α-cristobalite SiO2(101) with 4.9 Q³ silanols/nm², C atom (in C4H10BO2; bonded to 2 H, O and C; one of 2 alike) of the adsorbed product of the step O-H* + B(OEt)3 → O-B(OEt)2* + EtOH, coverage 0.61 per nm²; r2SCAN+rVV10 (remark: the product may have lower forms); r(C-H) 1.09 angstrom; r(C-O) 1.44 angstrom; C–C bond length 1.51 angstrom; z − z(top heavy atom of the adsorbate-free surface) 1.5 angstrom
reaction AlH(N(CH3)2)* → Al(N(CH3)2)* + H* on Al/Cu-terminated θ-CuAl2(101); harmonic transition-state theory on r2SCAN+rVV10//rev-vdW-DF2 (remark: the same calculation in rev-vdW-DF2 missed its lab check on barriers); log10 of the rate constant of the forward reaction in s⁻¹ at 200 °C 7.1; log10 of the rate constant of the forward reaction in s⁻¹ at 300 °C 8.2; log10 of the rate constant of the forward reaction in s⁻¹ at 400 °C 8.9; log10 of the reverse reaction rate per site in s⁻¹ at unit coverages and 300 °C 6.2
WO2Cl2* dissociation to WOCl2* + O* over O-precovered (12.1 nm⁻²), Si-terminated tetragonal WSi2(112), 1.24 nm² cell; r2SCAN+rVV10//rev-vdW-DF2 (remark: the same calculation in rev-vdW-DF2 missed its lab check on clean surfaces' barriers; the surface itself rearranges; the layer rearranges into a higher form than its reference, and a lower one may exist; an adsorbed state may be short-lived; it may split as it lands; the barrier may be far too high, as the path may not begin at the reactant's lowest pose; may include a further rebuilding of the surface; only an estimate, as no saddle converged); transition-state energy relative to the adsorbed reactant 0.25 eV
O vacancy holding one H in amorphous In-Zn oxide (In:Zn = 1:5), mean over sites; r2SCAN + transition-state theory (remark: a learned potential made the glass; not checked against measurements; in r2SCAN it would probably ionise first at some sites); log10(k/s⁻¹) for the lowest-barrier M–H → hydroxyl conversion at 100 °C, q = +1 -2.0
HfSiO4 (I41/amd), Ge on Hf's site, net spin 1 μB at charge +1 and 0 μB at charge 0; HSE06 (remark: such energies were too low in their lab check); classical (Franck-Condon) emission energy for radiative electron capture at charge +1 5.43 eV; E_abs for hole photoemission to the valence band from q = +1 (vertical) 1.81 eV
layered hexagonal ZnO alloyed with Be (25% of the cation sublattice), flat layers imposed, clamped to the wurtzite phase's (0001) plane at -3% biaxial strain, one quasi-random Zn36Be12O48 cell; LDA (remark: not checked against measurements); a-axis length 2.963 angstrom; c 5.634 angstrom
zinc-blende SiC, Cl incorporated on the C sublattice (Cl_C), net spin 0 μB at charge +3 and 1 μB at charge +2; DD-r2SCAN (remark: such barriers missed their lab check, and real ones can be far lower); electron capture barrier Eb (classical, CCD, initial charge state q = +3) 1.37 eV; non-radiative electron-capture barrier by Marcus theory, starting from charge state +3 1.20 eV
Hf0.5Zr0.5O2 in the polar orthorhombic Pca2_1 phase, (101) film at +2% biaxial strain, one quasi-random Hf16Zr16O64 cell, lowest unconstrained path found for polarization reversal in 32 formula units; HSE06 on r2SCAN+rVV10 geometries; calculated electronic band gap (at the transition state) 5.81 eV
In2O3 (Ia-3) with Re on 3.12% of the In sites (9.5×10²⁰ cm⁻³), periodic array of neutral dopants, site beside 6 O, at the undoped r2SCAN lattice, site symmetry -3, no spin-orbit coupling; HSE06 on r2SCAN geometries (remark: this method missed its lab check); calculated bandgap shift upon doping, measured between the host-like band edges -0.012 eV
wurtzite AlN, defect pair of Sc incorporated on the Al sublattice and Ca incorporated on the Al sublattice (Sc_Al–Ca_Al), charge 0, spin 1/2, about C1 symmetry, nucleus: Ca with 4 N at 2.18 to 2.23 Å, part of the defect, 2.23 Å from the atom with the most spin; HSE06 (remark: the isotropic part lacks core polarization); ⁴³Ca principal hyperfine constant A1 (smallest in magnitude) -5.82 MHz; intermediate-magnitude principal value of the ⁴³Ca hyperfine tensor -5.92 MHz; largest-magnitude principal value of the ⁴³Ca hyperfine tensor -30.2 MHz
the (001) surface of α-PbO2-type (Pbcn) GeO2, with water at a chemical potential of -1.5 eV from a free molecule's energy at 0 K, lowest termination found; r2SCAN+rVV10 (remark: this method missed its lab check); specific surface energy 1.65 J m⁻²
fluorinated monoclinic ZrO2(-111), with 18.0 F per nm², top Zr atom (originally bonded to 6 F; already out on the surface, 6.4 Å from its lattice site) carrying 4 hfac (the surface has 4 F fewer), in a rebuilt form of the surface, 1.33 nm² cell; r2SCAN+rVV10 (remark: crowded by its periodic images; the surface has many rebuilt forms, and lower ones may exist; the surface is metastable, as it has a lower form); Zr Bader charge 2.81 e; net Bader charge of all ligands -2.75 e; outward displacement of the Zr atom 1.01 angstrom; smallest bond length linking the zirconium atom to the surface 2.11 angstrom; CN of Zr to the surface (remaining bonds, excluding ligands) 1
NbSi2 (P6222), one P atom captured by the Nb monovacancy, P next to 4 Nb and 9 Si, host Si displaced off the lattice sites, including the vacancy's formation, P taken from P2 gas, removed Nb referred to the pure element; RPBE on rescaled r2SCAN geometries (remark: not checked against measurements); dissolution energy neglecting zero-point vibrations 3.58 eV; dissolution energy with r2SCAN zero-point correction 3.61 eV
the product complex of the gas-phase protolysis Rh(EtCp)(CO)2 + HCl → RhCl(CO)2 + EtCpH, singlet; EtCpH: 1-ethylcyclopentadiene; PW6B95-D3(BJ)//ωB97X-D3(BJ) (remark: not checked against measurements); ΔH_298 with respect to the isolated reactants -18.7 kJ/mol
amorphous oxide with a metal composition of In:Ga:Zn = 5:1:3, Ga atom (bonded to 4 O; 3.25 Å from the defect) at an O vacancy holding one H (charge -1; as H on metal; the missing O was bonded to 2 In, 1 Ga and 1 Zn; nearest metals Ga at 1.8 Å, In at 2.1 Å, In at 2.2 Å, Zn at 2.2 Å and In at 3.5 Å); LAK on r2SCAN geometries (remark: such values missed their lab check; a learned potential made the glass; it may ionize in a larger cell; metals trap two of the electrons, and in HSE06 such forms are almost never as stable as charge +1); ⁷¹Ga NMR quadrupolar coupling parameter C_Q 13.3 MHz
Zn-on-Al substitutional defect near the amorphous Al2O3/amorphous In3GaZn2O8 heterointerface, 0.3 Å into the amorphous In3GaZn2O8 from interface 1, at a site bonded to 5 O; HSE06 (remark: one site in one model; this method missed its lab check); isotropic hyperfine coupling constant A_iso of the 17O nucleus with the most spin density, charge state 0 -53.5 MHz
reaction NiH(tmeda)Cl* + H* → Ni(tmeda)Cl* + H2* on Al-terminated NiAl(100), tmeda: tetramethylethylenediamine; rev-vdW-DF2 (remark: the saddle has no imaginary mode on a rigid slab); r(Ni···H) of the scissile bond in the transition structure 2.83 angstrom; transition-state H–H distance for the bond being formed 0.85 angstrom; q_Bader(ads) at the TS -2.21 e; change in forward activation energy on including zero-point energy -0.06 eV
H3PO4 attack on SiF3-OH in water with cleavage of the Si-O bond, 3 further explicit waters, etchant at 1 mol/L, associative path; ωB97M-V/C-PCM//B3LYP-D4 (remark: this method missed its lab check; rough, as its top isn't a saddle); largest free energy barrier at 25 °C measured from the reactants or any preceding minimum 39.7 kJ/mol; log10(k_Eyring/s⁻¹) per bond at 25 °C with 1 mol/L etchant 5.8
Pca2₁ HfO2 with 6.25% Nd on cation sites, compensated by vacancies on 1.56% of O sites, (001) film at -2% biaxial strain, one quasi-random Hf30Nd2O63 cell, uniform polarization reversal with the polar and spacer layers swapping roles; GGA-PBEsol (remark: not checked against measurements); barrier height for polarization switching 67.2 meV per formula unit; ΔE between final and initial polarization states, E_final − E_initial, with dopants kept on their original sites 31.0 meV per formula unit; c-axis spontaneous polarization, half the polarization change on switching 55.0 μC cm⁻²
A1 (fcc) Cu as an ideal crystal, pulled normal to (320) at 0 K with the lateral lattice held and no shear, in its smallest cell, which allows no slip; GGA-PBEsol (remark: not checked against measurements); ideal tensile strength σ_max (peak normal stress) 23.1 GPa
cubic diamond (C), defect pair of a Si substitutional and a Be substitutional (Si_C–Be_C), charge -1, spin 1/2, about C3v symmetry, nucleus: Be with 3 C at 1.61 Å and 1 Si at 1.86 Å, part of the defect, 1.86 Å from the atom with the most spin; PBEsol on HSE06 geometries; ⁹Be isotropic hyperfine interaction constant a -17.6 MHz; ⁹Be anisotropic hyperfine parameter b (A∥ = a + 2b) -5.15 MHz; CQ(⁹Be) 1.56 MHz; local spin population from Voronoi analysis 0.223 electrons
In-Ga-O in the amorphous phase (In:Ga at. ratio 2:1), Ga atom (bonded to 5 O; 3.63 Å from the defect) at an O vacancy holding one H (charge -1; as H on metal; the missing O was bonded to 2 In and 1 Ga; nearest metals Ga at 1.6 Å, In at 1.9 Å, In at 2.4 Å, In at 3.1 Å and Ga at 3.1 Å); r²SCAN (remark: such values missed their lab check; a learned potential made the glass; metals trap two of the electrons, and in HSE06 such forms are almost never as stable as charge +1; the sign means little, as η is near 1); ⁷¹Ga NMR quadrupolar coupling parameter C_Q 21.5 MHz; quadrupolar asymmetry parameter ηQ 0.95
polar orthorhombic (Pca21) HfO2 with Se on 3.12% of the anion sites, stress-free, Hf32O62Se2 cell, uniform polarization reversal through the tetragonal structure; r²SCAN (remark: not checked against measurements; the tetragonal structure is distorted); ΔE between final and initial polarization states, E_final − E_initial, with dopants kept on their original sites 0.0 meV per formula unit; c-axis spontaneous polarization, half the polarization change on switching 59.3 μC cm⁻²
Mo(CH2CHCH2)4* → Mo(CH2CHCH2)3* + CH2CHCH2* on NH-precovered Mo(110) (9.1 NH/nm²), 1.75 nm² cell; harmonic transition-state theory on rev-vdW-DF2 (remark: this method missed its lab check on clean surfaces' barriers; the layer has a lower arrangement that the search missed; any barrier to entering the layer is left out; may be too fast, as any rise to the separated fragments isn't counted); log10 of the reactive sticking coefficient at 300 °C, neglecting site blocking by the layer 0.0